Calculations on a (0001)-oriented La2SbBr2 surface (space group R-3m) with r2SCAN+rVV10 yield a surface energy σ of 0.10 J/m2.
With r2SCAN+rVV10, we obtain for a (11-24)-oriented LaScCu4 surface (space group P6/mmm) a surface energy σ of 1.49 J/m2.
With r2SCAN+rVV10, we obtain for the (001) surface of CaSnSe2 (space group P4/mmm) a surface energy σ of 0.46 J/m2.
Calculations on a (01-12)-oriented Zn2Fe3CrO8 surface (space group R-3m) with r2SCAN+U (remark: may be polar) yield a surface energy σ of 1.55 J/m2.
Calculations on a (0 1 2)-oriented Sc4GaS2 surface (space group Cmcm) with r2SCAN+rVV10 yield a surface energy σ of 1.37 J/m2.
Calculations on a (01-15)-oriented V6Fe7 surface (space group R-3m) with r²SCAN yield a surface energy σ of 2.63 J/m2.
With r²SCAN, we obtain for the (110) surface of NdCd (space group Pm-3m) a surface energy σ of 0.88 J/m2.
Calculations on a (0001)-oriented 1T-TiTe2 surface with r2SCAN+D4 yield a surface energy σ of 0.15 J/m2.
With r2SCAN+rVV10, we obtain for a (1 0 0)-oriented ZnAl4S7 surface (space group Pmn2_1) a surface energy σ of 0.56 J/m2.
Calculations on a (1 1 0)-oriented ZrCoBi surface (space group F-43m) (treated as non-magnetic) with r²SCAN yield a surface energy σ of 1.58 J/m2.
Calculations on the (120) surface of InAlN2 (space group Pmc21) with r²SCAN yield a surface energy σ of 1.81 J/m2.
With r²SCAN, we obtain for a (10-10)-oriented hcp Y surface a surface energy σ of 1.09 J/m2.
Calculations on a (10-13)-oriented Nd2Ag2InSn surface (space group P3m1) with r2SCAN+rVV10 yield a surface energy σ of 1.20 J/m2.
With r2SCAN+rVV10, we obtain for the (110) surface of N2S3O5 (space group P21/c) a surface energy σ of 0.18 J/m2.
Calculations on the (101) surface of ZrMnSi (space group Pnma) with r²SCAN yield a surface energy σ of 2.20 J/m2.
Calculations on a (1 0 0)-oriented Ta3W2Os surface (space group Cmmm) with r²SCAN yield a surface energy σ of 3.22 J/m2.
With r²SCAN, we obtain for the (113) surface of LuAgSb2 (space group P4/nmm) a surface energy σ of 0.74 J/m2.
Calculations on a (1 1 0)-oriented BaSrGdNbO6 surface (space group P2_1) with r2SCAN+rVV10 yield a surface energy σ of 1.23 J/m2.
Calculations on a (1 0 0)-oriented LuPt8 surface (space group I4/mmm) with r²SCAN yield a surface energy σ of 1.91 J/m2.
With r²SCAN, we obtain for a (1 0 0)-oriented TbPt2CuGa2 surface (space group Cmmm) a surface energy σ of 1.37 J/m2.
Calculations on a (1 0 0)-oriented Ag2C3Se3 surface (space group P-1) with r²SCAN (remark: perhaps lowered by a distortion) yield a surface energy σ of 0.21 J/m2.
With r²SCAN, we obtain for a (1 1 1)-oriented La4AgO7 surface (space group C2/m) a surface energy σ of 0.76 J/m2.
With r2SCAN+rVV10, we obtain for a (30-32)-oriented Y6Cu2Ag surface (space group P-62m) (remark: perhaps lowered by a distortion) a surface energy σ of 1.29 J/m2.
With r²SCAN, we obtain for a (1 0 0)-oriented LiCu3 surface (space group I4/mmm) a surface energy σ of 1.29 J/m2.